First-principles data

According to r2SCAN with half a core hole, an O atom (neighbours Ga at 1.95 Å (which has 5 O), Zn at 1.98 Å (4 O), Zn at 2.10 Å (5 O), In at 2.37 Å (6 O)) in a-InGaZnO4 (cooling rate 270 K/ps) (defect-free, quenched sample 4, 1 eV broadening, energy scale calibrated to ZnO's measured peak) (remark: not checked against measurements; a learned potential made the glass) has an O K-edge XAS peak cross-section (1st of 3 peaks) of 1.26 Mb, a cross section at the 2nd of 3 maxima in the O K-edge NEXAFS of 1.04 Mb and a peak absorption cross section σ_peak at the oxygen K edge (3rd peak out of 3) of 0.81 Mb.